## amorphous InGaZnO4, O atom (neighbours Zn at 1.89 Å (which has 3 O), In at 2.04 Å (6 O), In at 2.13 Å (5 O); 3.41 Å from the defect) at an O vacancy holding one H (charge 0; as H on metal; the missing O was bonded to 1 In, 1 Ga and 1 Zn; nearest metals In at 1.9 Å, Zn at 2.0 Å, Ga at 2.3 Å, In at 2.8 Å and In at 3.5 Å)
HSE06 on r²SCAN geometries results
remark: a learned potential made the glass; it may ionize in a larger cell; this form is never the stable one in HSE06
net s spin on the atom (in its PAW sphere): 0.007 electrons
net p spin on the atom (in its PAW sphere): 0.036 electrons